Computed values

At the Boltzmann equation in r²SCAN+rVV10 level, MgCdSi2P4 [I-4] shows a relative coherence contribution to the lattice thermal conductivity at 300 K (BTE, r2SCAN) of 0.74 %, a max/min LTC anisotropy at 300 K (DFT-r2SCAN + BTE) of 1.13, a lattice thermal conductivity along the least conductive direction at 300 K (BTE, r2SCAN) of 12.52 W/m·K, an average frequency-normalised phonon linewidth at 300 K (Boltzmann transport, r2SCAN) of 0.74 %, a direction-averaged lattice contribution to the thermal conductivity at 300 K from Boltzmann transport theory at the r2SCAN level of 13.58 W/m·K and an average lattice thermal conductivity at 300 K for a grain size of 50 nm (r2SCAN+rVV10) of 4.1 W/m·K.
According to Boltzmann equation in r²SCAN, Lu4Ra3O9 [R-3] has a relative coherence contribution to the lattice thermal conductivity at 300 K (BTE, r2SCAN) of 26.04 %, a κ_ph anisotropy (most conductive over least conductive direction) at T = 300 K in r2SCAN of 1.13, a lattice thermal conductivity along the least conductive direction at 300 K (r2SCAN) of 1.75 W/m·K, a mode-averaged phonon linewidth normalized by frequency at 300 K with the r2SCAN meta-GGA of 4.3 % and a direction-averaged lattice contribution to the thermal conductivity at 300 K from Boltzmann transport theory at the r2SCAN level of 1.82 W/m·K.
According to Boltzmann equation in r²SCAN, AlSiCN [P3m1] has a relative coherence contribution to the lattice thermal conductivity at 300 K (BTE, r2SCAN) of 0.02 %, a max/min LTC anisotropy at 300 K (DFT-r2SCAN + BTE) of 1.44, a lattice thermal conductivity along the least conductive direction at 300 K (BTE, r2SCAN) of 231.82 W/m·K, an average frequency-normalised phonon linewidth at 300 K (Boltzmann transport, r2SCAN) of 0.19 %, a direction-averaged lattice contribution to the thermal conductivity at 300 K from Boltzmann transport theory at the r2SCAN level of 300.24 W/m·K and an average lattice thermal conductivity at 300 K for a grain size of 20 nm (r2SCAN) of 29.69 W/m·K.
At the Boltzmann equation in r²SCAN+rVV10 level, MgCdSeS [P3m1] shows a relative coherence contribution to the lattice thermal conductivity at 300 K (BTE, r2SCAN) of 0.70 %, a max/min LTC anisotropy at 300 K (DFT-r2SCAN + BTE) of 1.47, a lattice thermal conductivity along the least conductive direction at 300 K (BTE, r2SCAN) of 6.87 W/m·K, an average frequency-normalised phonon linewidth at 300 K (Boltzmann transport, r2SCAN) of 1.47 %, a direction-averaged lattice contribution to the thermal conductivity at 300 K from Boltzmann transport theory at the r2SCAN level of 9.01 W/m·K and an average lattice thermal conductivity at 300 K for a grain size of 20 nm (r2SCAN+rVV10) of 3.18 W/m·K.
According to Boltzmann equation in r²SCAN+rVV10, Cd2GeTe4 [I-4] has a relative coherence contribution to the lattice thermal conductivity at 300 K (BTE, r2SCAN) of 1.56 %, a max/min LTC anisotropy at 300 K (DFT-r2SCAN + BTE) of 1.82, a lattice thermal conductivity along the least conductive direction at 300 K (BTE, r2SCAN) of 1.73 W/m·K, an average frequency-normalised phonon linewidth at 300 K (Boltzmann transport, r2SCAN) of 1.24 % and an average lattice thermal conductivity at 300 K (r2SCAN+rVV10) of 2.68 W/m·K.
At the Boltzmann equation in r²SCAN level, SnLuSbO6 [P312] shows a relative coherence contribution to the lattice thermal conductivity at 300 K (BTE, r2SCAN) of 1.16 %, a κ_ph anisotropy (most conductive over least conductive direction) at T = 300 K in r2SCAN of 1.19, a lattice thermal conductivity along the least conductive direction at 300 K (r2SCAN) of 12.86 W/m·K, a mode-averaged phonon linewidth normalized by frequency at 300 K with the r2SCAN meta-GGA of 0.8 % and a direction-averaged lattice contribution to the thermal conductivity at 300 K from Boltzmann transport theory at the r2SCAN level of 14.51 W/m·K.
According to Boltzmann equation in r²SCAN, MoSc3O6 [R-3] has a relative coherence contribution to the lattice thermal conductivity at 300 K (BTE, r2SCAN) of 5.14 % and an average frequency-normalised phonon linewidth at 300 K (Boltzmann transport, r2SCAN) of 1.26 %.
According to Boltzmann equation in r²SCAN, SnAl2ZnP4 [I-42m] has a relative coherence contribution to the lattice thermal conductivity at 300 K (BTE, r2SCAN) of 0.31 %, a max/min LTC anisotropy at 300 K (DFT-r2SCAN + BTE) of 1.34, a lattice thermal conductivity along the least conductive direction at 300 K (BTE, r2SCAN) of 27.85 W/m·K, an average frequency-normalised phonon linewidth at 300 K (Boltzmann transport, r2SCAN) of 0.59 %, a direction-averaged lattice contribution to the thermal conductivity at 300 K from Boltzmann transport theory at the r2SCAN level of 34.12 W/m·K and an average lattice thermal conductivity at 300 K for a grain size of 20 nm (r2SCAN) of 4.99 W/m·K.
At the Boltzmann equation in r²SCAN level, ordered Ba0.2Sr0.8O [C2/m] shows a relative coherence contribution to the lattice thermal conductivity at 300 K (BTE, r2SCAN) of 8.62 %, a κ_ph anisotropy (most conductive over least conductive direction) at T = 300 K in r2SCAN of 1.55, a lattice thermal conductivity along the least conductive direction at 300 K (r2SCAN) of 3.23 W/m·K, a mode-averaged phonon linewidth normalized by frequency at 300 K with the r2SCAN meta-GGA of 3.8 % and a direction-averaged lattice contribution to the thermal conductivity at 300 K from Boltzmann transport theory at the r2SCAN level of 4.16 W/m·K.
At the Boltzmann equation in r²SCAN level, FeB2 [Pnma] shows a relative coherence contribution to the lattice thermal conductivity at 300 K (BTE, r2SCAN) of 0.40 %, a max/min LTC anisotropy at 300 K (DFT-r2SCAN + BTE) of 1.13, a lattice thermal conductivity along the least conductive direction at 300 K (BTE, r2SCAN) of 50.54 W/m·K, an average frequency-normalised phonon linewidth at 300 K (Boltzmann transport, r2SCAN) of 0.40 % and an avg. lattice thermal conductivity (LTC) at 300 K with the r2SCAN meta-GGA of 53.05 W/m·K.
At the Boltzmann equation in r²SCAN level, Cr2Ba3Se6 [R-3c] shows a relative coherence contribution to the lattice thermal conductivity at 300 K (BTE, r2SCAN) of 13.75 % and a mode-averaged phonon linewidth normalized by frequency at 300 K with the r2SCAN meta-GGA of 2.1 %.
At the Boltzmann equation in r²SCAN level, PtPb2O4 [P4_2/mbc] (remark: relaxed again into space group Pbam) shows a relative coherence contribution to the lattice thermal conductivity at 300 K (BTE, r2SCAN) of 9.22 %, a κ_ph anisotropy (most conductive over least conductive direction) at T = 300 K in r2SCAN of 2.63, a lattice thermal conductivity along the least conductive direction at 300 K (r2SCAN) of 1.46 W/m·K, a mode-averaged phonon linewidth normalized by frequency at 300 K with the r2SCAN meta-GGA of 2.6 % and a direction-averaged lattice contribution to the thermal conductivity at 300 K from Boltzmann transport theory at the r2SCAN level of 2.40 W/m·K.
At the Boltzmann equation in r²SCAN level, La6UO12 [R-3] shows a relative coherence contribution to the lattice thermal conductivity at 300 K (BTE, r2SCAN) of 9.31 %, a max/min LTC anisotropy at 300 K (DFT-r2SCAN + BTE) of 1.21, a lattice thermal conductivity along the least conductive direction at 300 K (BTE, r2SCAN) of 4.13 W/m·K, an average frequency-normalised phonon linewidth at 300 K (Boltzmann transport, r2SCAN) of 2.36 % and a direction-averaged lattice contribution to the thermal conductivity at 300 K from Boltzmann transport theory at the r2SCAN level of 4.42 W/m·K.
According to Boltzmann equation in r²SCAN, scheelite lutetium orthovanadate has a relative coherence contribution to the lattice thermal conductivity at 300 K (BTE, r2SCAN) of 5.73 %, a max/min LTC anisotropy at 300 K (DFT-r2SCAN + BTE) of 1.24, a lattice thermal conductivity along the least conductive direction at 300 K (BTE, r2SCAN) of 5.42 W/m·K, an average frequency-normalised phonon linewidth at 300 K (Boltzmann transport, r2SCAN) of 1.81 %, a direction-averaged lattice contribution to the thermal conductivity at 300 K from Boltzmann transport theory at the r2SCAN level of 6.30 W/m·K and an average lattice thermal conductivity at 300 K for a grain size of 20 nm (r2SCAN) of 2.92 W/m·K. In experiments on LuVO4 (zircon type, I41/amd), the thermal conductivity is 7.96 W/(m K) (along a).
According to Boltzmann equation in r²SCAN, Sr3Si2As4 [C2/c] has a relative coherence contribution to the lattice thermal conductivity at 300 K (BTE, r2SCAN) of 6.00 %, a max/min LTC anisotropy at 300 K (DFT-r2SCAN + BTE) of 1.44, a lattice thermal conductivity along the least conductive direction at 300 K (BTE, r2SCAN) of 2.66 W/m·K, an average frequency-normalised phonon linewidth at 300 K (Boltzmann transport, r2SCAN) of 1.00 % and an avg. lattice thermal conductivity (LTC) at 300 K with the r2SCAN meta-GGA of 3.2 W/m·K.
At the Boltzmann equation in r²SCAN+rVV10 level, Bi3NdO4Cl4 [Pmm2] (remark: relaxed again to a c axis 6% shorter than its try's) shows a relative coherence contribution to the lattice thermal conductivity at 300 K (BTE, r2SCAN) of 8.06 % and a mode-averaged phonon linewidth normalized by frequency at 300 K with the r2SCAN meta-GGA of 2.3 %.
According to Boltzmann equation in r²SCAN, AgLa3O [Cmcm] has a relative coherence contribution to the lattice thermal conductivity at 300 K (BTE, r2SCAN) of 9.10 % and an average frequency-normalised phonon linewidth at 300 K (Boltzmann transport, r2SCAN) of 4.82 %.
At the Boltzmann equation in r²SCAN level, Hf2ZrN4 [Cmcm] shows a relative coherence contribution to the lattice thermal conductivity at 300 K (BTE, r2SCAN) of 3.78 %, a max/min LTC anisotropy at 300 K (DFT-r2SCAN + BTE) of 2.36, a lattice thermal conductivity along the least conductive direction at 300 K (BTE, r2SCAN) of 8.42 W/m·K, an average frequency-normalised phonon linewidth at 300 K (Boltzmann transport, r2SCAN) of 1.67 % and an avg. lattice thermal conductivity (LTC) at 300 K with the r2SCAN meta-GGA of 12.7 W/m·K.
At the Boltzmann equation in r²SCAN+rVV10 level, PSe2 [P2_1] shows a relative coherence contribution to the lattice thermal conductivity at 300 K (BTE, r2SCAN) of 8.40 %, a max/min LTC anisotropy at 300 K (DFT-r2SCAN + BTE) of 1.83, a lattice thermal conductivity along the least conductive direction at 300 K (BTE, r2SCAN) of 0.67 W/m·K, an average frequency-normalised phonon linewidth at 300 K (Boltzmann transport, r2SCAN) of 1.54 % and a direction-averaged lattice contribution to the thermal conductivity at 300 K from Boltzmann transport theory at the r2SCAN level of 0.90 W/m·K.
At the Boltzmann equation in r²SCAN level, Cd3BeS4 [I-42m] shows a relative coherence contribution to the lattice thermal conductivity at 300 K (BTE, r2SCAN) of 1.41 %, a max/min LTC anisotropy at 300 K (DFT-r2SCAN + BTE) of 1.14, a lattice thermal conductivity along the least conductive direction at 300 K (BTE, r2SCAN) of 5.90 W/m·K, a mode-averaged phonon linewidth normalized by frequency at 300 K with the r2SCAN meta-GGA of 1.3 % and an avg. lattice thermal conductivity (LTC) at 300 K with the r2SCAN meta-GGA of 6.44 W/m·K.
At the Boltzmann equation in r²SCAN level, ordered Ga0.2Al0.8Sb [Imm2] shows a relative coherence contribution to the lattice thermal conductivity at 300 K (BTE, r2SCAN) of 0.44 %, a max/min LTC anisotropy at 300 K (DFT-r2SCAN + BTE) of 1.31, a lattice thermal conductivity along the least conductive direction at 300 K (r2SCAN) of 33.2 W/m·K, an average frequency-normalised phonon linewidth at 300 K (Boltzmann transport, r2SCAN) of 0.30 % and a direction-averaged lattice contribution to the thermal conductivity at 300 K from Boltzmann transport theory at the r2SCAN level of 38.02 W/m·K.
According to Boltzmann equation in r²SCAN+rVV10, SnAl2MgAs4 [I-42m] has a relative coherence contribution to the lattice thermal conductivity at 300 K (BTE, r2SCAN) of 0.36 %, a max/min LTC anisotropy at 300 K (DFT-r2SCAN + BTE) of 1.13, a lattice thermal conductivity along the least conductive direction at 300 K (BTE, r2SCAN) of 18.60 W/m·K, an average frequency-normalised phonon linewidth at 300 K (Boltzmann transport, r2SCAN) of 0.49 % and an average lattice thermal conductivity at 300 K (r2SCAN+rVV10) of 20.3 W/m·K.
According to Boltzmann equation in r²SCAN, CdSc2S4 [Fd-3m] has a relative coherence contribution to the lattice thermal conductivity at 300 K (BTE, r2SCAN) of 5.09 %, a max/min LTC anisotropy at 300 K (DFT-r2SCAN + BTE) of 1.00, a lattice thermal conductivity along the least conductive direction at 300 K (BTE, r2SCAN) of 6.78 W/m·K, an average frequency-normalised phonon linewidth at 300 K (Boltzmann transport, r2SCAN) of 1.52 %, a direction-averaged lattice contribution to the thermal conductivity at 300 K from Boltzmann transport theory at the r2SCAN level of 6.78 W/m·K and an average lattice thermal conductivity at 300 K for a grain size of 20 nm (r2SCAN) of 2.11 W/m·K.
According to Boltzmann equation in r²SCAN+rVV10, CaCdZn2Se4 [I-42m] has a relative coherence contribution to the lattice thermal conductivity at 300 K (BTE, r2SCAN) of 5.69 %, a max/min LTC anisotropy at 300 K (DFT-r2SCAN + BTE) of 1.49, a lattice thermal conductivity along the least conductive direction at 300 K (BTE, r2SCAN) of 1.90 W/m·K, an average frequency-normalised phonon linewidth at 300 K (Boltzmann transport, r2SCAN) of 2.01 % and an average lattice thermal conductivity at 300 K (r2SCAN+rVV10) of 2.53 W/m·K.